F-decorated V_O near the interface between the (100) face of orthorhombic Hf0.5Zr0.5O2 and amorphous SiO2, 3.0 Å into the orthorhombic Hf0.5Zr0.5O2 from interface 1; r2SCAN meta-GGA (remark: one site in one model; not checked against measurements); binding energy (positive if bound) relative to interstitial F 3.5 Å into the orthorhombic Hf0.5Zr0.5O2 (Fermi level at the CBM of orthorhombic Hf0.5Zr0.5O2) 0.60 eV